DFT results

Q: What does r2SCAN give for Pd5Cu2Ga [Pbam]?
A: The quadrupole coupling size (Ga) is 14.8 MHz and the highest NQR line (Ga) is 7.66 MHz.